compound; symmetry; theory; result
ScCo4Ge6; I-42m, no. 121; r²SCAN; "elastic constant C11 268 GPa; elastic constant C12 74.4 GPa; elastic constant C13 91.5 GPa; elastic constant C33 286 GPa; elastic constant C44 81.0 GPa; elastic constant C66 24.1 GPa"
Ba5YS6; C2/m, no. 12; r²SCAN+rVV10; "elastic constant C44 40.7 GPa; elastic constant C55 41.1 GPa; elastic constant C66 31.1 GPa; elastic constant C15 -13.3 GPa; elastic constant C25 14.7 GPa; elastic constant C35 0.3 GPa"
SeO2; P212121; r²SCAN+rVV10; "elastic constant C44 31.8 GPa; elastic constant C55 15.9 GPa; elastic constant C66 11.8 GPa"
NiPd9In2; P4/mmm, no. 123; r²SCAN; "elastic constant C11 201 GPa; elastic constant C12 148 GPa; elastic constant C13 155 GPa; elastic constant C33 194 GPa; elastic constant C44 77.5 GPa; elastic constant C66 68.4 GPa"
C4H12BKO12Sr; P1; r²SCAN+rVV10; "elastic constant C45 0.2 GPa; elastic constant C46 -1.3 GPa; elastic constant C56 3.5 GPa"
CsRbZnSn; P21/m; r²SCAN; "elastic constant C11 22.4 GPa; elastic constant C12 6.0 GPa; elastic constant C13 11.3 GPa; elastic constant C22 20.2 GPa; elastic constant C23 13.0 GPa; elastic constant C33 18.5 GPa"
PbPt2O4; P-1, no. 2; r²SCAN; "elastic constant C11 145 GPa; elastic constant C12 73.9 GPa; elastic constant C13 56.0 GPa; elastic constant C22 246 GPa; elastic constant C23 81.2 GPa; elastic constant C33 210 GPa"
Zr4AuGeC2; P-6m2, no. 187; r²SCAN; "elastic constant C11 255 GPa; elastic constant C12 103 GPa; elastic constant C13 102 GPa; elastic constant C33 258 GPa; elastic constant C44 57.7 GPa"
PdRh3Te6; R3, no. 146; r²SCAN; elastic constant C15 0.8 GPa
Ca3Cu4Ge4; Immm, no. 71; r²SCAN; "elastic constant C44 36.8 GPa; elastic constant C55 35.5 GPa; elastic constant C66 32.9 GPa"
Sr2Fe(CN)2; Ibam; r²SCAN; "elastic constant C11 207 GPa; elastic constant C12 90.5 GPa; elastic constant C13 57.0 GPa; elastic constant C22 126 GPa; elastic constant C23 31.5 GPa; elastic constant C33 295 GPa"
IrPtAl2; Cmmm; r²SCAN; "elastic constant C44 110 GPa; elastic constant C55 94.1 GPa; elastic constant C66 110 GPa"
Ca6Co(CN2)2N3; P2_12_12, no. 18; r²SCAN; "elastic constant C44 13.6 GPa; elastic constant C55 39.0 GPa; elastic constant C66 41.3 GPa"
Mg6Sn2Ge; P-3m1, no. 164; r²SCAN; "elastic constant C11 101 GPa; elastic constant C12 23.7 GPa; elastic constant C13 20.8 GPa; elastic constant C33 106 GPa; elastic constant C44 38.9 GPa; elastic constant C14 -2.5 GPa"
NbVTe4; P2/m; r²SCAN+rVV10; elastic constant C46 -0.5 GPa
Ca8AgN4; I4/m, no. 87; r²SCAN; "elastic constant C11 65.8 GPa; elastic constant C12 45.5 GPa; elastic constant C13 28.6 GPa; elastic constant C33 115 GPa; elastic constant C44 26.4 GPa; elastic constant C66 30.8 GPa"
Ba3SrPt; C2/m, no. 12; r²SCAN+rVV10; elastic constant C46 -2.1 GPa
CaCuGa2; Cmcm, no. 63; r²SCAN; "elastic constant C11 133 GPa; elastic constant C12 54.4 GPa; elastic constant C13 63.1 GPa; elastic constant C22 74.3 GPa; elastic constant C23 5.6 GPa; elastic constant C33 120 GPa"
CaCd2; Imma, no. 74; r²SCAN; "elastic constant C44 12.7 GPa; elastic constant C55 23.2 GPa; elastic constant C66 14.7 GPa"
FeAl2SnO6; P1, no. 1; r²SCAN+U; "elastic constant C24 -16.4 GPa; elastic constant C25 3.0 GPa; elastic constant C26 -1.6 GPa; elastic constant C34 -2.0 GPa; elastic constant C35 6.9 GPa; elastic constant C36 -1.5 GPa"
CaLaMg2Co; P4/mmm, no. 123; r²SCAN; "elastic constant C11 75.1 GPa; elastic constant C12 6.4 GPa; elastic constant C13 14.9 GPa; elastic constant C33 107 GPa; elastic constant C44 20.6 GPa; elastic constant C66 12.5 GPa"
Sr2Pd4InGe3; P-4m2, no. 115; r²SCAN; "elastic constant C11 130 GPa; elastic constant C12 50.3 GPa; elastic constant C13 81.9 GPa; elastic constant C33 121 GPa; elastic constant C44 36.1 GPa; elastic constant C66 22.5 GPa"
AgNb2Te4; Pm, no. 6; r²SCAN+rVV10; elastic constant C46 -0.4 GPa
dysprosium tantalate; C2/c, no. 15; r²SCAN; "elastic constant C44 69.1 GPa; elastic constant C55 97.8 GPa; elastic constant C66 69.2 GPa; elastic constant C15 12.3 GPa; elastic constant C25 -6.1 GPa; elastic constant C35 -24.5 GPa"